[r²SCAN ΔSCF on r²SCAN+rVV10 geometries] bare β-Ga₂O₃ (010) surface, surface Ga atom (bonded to 3 O, and to N of the adsorbate; 0.1 Å below the adsorbate-free surface's top heavy atom) beside intact adsorbed aniline, coverage 0.73 per nm² (remark: its lab check passed, but had no case like this; the surface is metastable, as it has a lower form): core-level Ga 2p3/2 binding-energy shift (relative to the substrate's own line) = -0.13 eV, initial-state part of the Ga 2p3/2 shift (relative to the substrate's own line) = -0.08 eV, final-state (screening) part of the Ga 2p3/2 shift (relative to the substrate's own line) = -0.05 eV